Simulation summary

TlCdBr3 (Pnma), (010) slab, 6.1 Å thick layer by N12 → computed band-gap energy 3.36 eV
ScTaCo2Bi2 (Pmn21), (110) slab, 7.7 Å thick layer by SevenNet-0 (machine-learned potential) → surface energy σ 1.30 J/m²
A-Gd2O3 by HISS → highest spin magnetic moment among all atomic sites 6.914 μB
SrVZnF6 (P312), (11-20) slab, 10.8 Å thick layer by DFT (PBEsol) → highest spin magnetic moment among all atomic sites 2.349 μB